r2SCAN gives CaCr2Se4 (Fd-3m) a computed minimum vertical gap between the valence and conduction bands of 1.52 eV.
r²SCAN+U predicts that VF2 (Pa-3, cubic) (remark: the magnetic order is undecided) has a largest site-resolved magnetic moment of 2.31 Bohr magnetons, a J_s of 1.03 T and a lowest energy among non-FM spin configurations, referenced to FM of 0.0 meV per magnetic atom.
HSE06 predicts that CsK3F4 (I-43m, cubic) has a magnetic moment per atom of 0.0 μB per atom.
r2SCAN gives PdBe2 (P63/mmc, hexagonal) a V/N of 10 Å^3/atom.